r2SCAN+rVV10 gives the (102) surface of Mg2InNbN4 [I-42m] an IP of 4.08 eV.
r²SCAN gives the (-241) surface of Al3TaO7 [P-1] an IP of 7.66 eV.
r2SCAN+rVV10 gives the (0001) surface of Cs2Sn2WN4 [R-3] an IP of 1.82 eV.
r2SCAN+rVV10 gives a Cs2Ge2SiO7(001) slab [C2, no. 5] an IP of 5.29 eV.
r2SCAN+rVV10 gives a Tl2SnAs2O6(0001) slab [P-3m1, no. 164] an IP of 5.34 eV.
r²SCAN gives the (103) surface of Sr2TeF2 [I4/mmm] an IP of 3.41 eV.
r²SCAN gives the (100) surface of CaNb2Se4 [Pbcn] an IP of 1.44 eV.
r2SCAN+U+rVV10 gives a CuTcO4(111) slab [Fd-3m, no. 227] an IP of 6.64 eV.
r²SCAN predicts that the (100) surface of BaY2F8 [C2/m] has an IP of 8.80 eV.
r2SCAN+U predicts that the (10-1) surface of Mg5MnO6 [C2/m] has an IP of 3.75 eV.
r²SCAN predicts that a NaZnIn2(PO4)3(110) slab [C2/c, no. 15] has an IP of 7.19 eV.
r2SCAN+rVV10 predicts that a NaLiMgGeSe4(100) slab [I-4, no. 82] has an IP of 6.20 eV.
r²SCAN gives the (001) surface of CuVS3 [Pnma] an IP of 5.87 eV.
r2SCAN+rVV10 predicts that the (011) surface of P4O6 [P21/m] has an IP of 6.91 eV.
r2SCAN+U+rVV10 predicts that the (001) surface of TiO(SeO4) [P4/n] has an IP of 9.37 eV.
r2SCAN+rVV10 predicts that an In2GaAlTe4(110) slab [I-42m, no. 121] has an IP of 4.42 eV.